formula & symmetry & case & theory & relaxed interlayer spacing d_1,2 (layers numbered from the top) [Å] & relaxed interlayer spacing d_2,3 (layers numbered from the top) [Å] & relaxed interlayer spacing d_3,4 (layers numbered from the top) [Å] \\
\hline
Rh-Al compound RhAl & Pm$\bar{3}$m, #221 & freestanding 1.8 nm thick membrane with (111) surface orientation, made, 21 atomic planes thick, aluminum outermost on each side & r²SCAN & 0.864 & 0.631 & 1.076 \\
NiSi2 & Fm-3m & free-standing 1.86 nm thick (111) film, 18 atomic layers, both faces Si-terminated and cut 0.78 Å above the next Ni layer & r²SCAN & 0.712 & 0.698 & 1.589 \\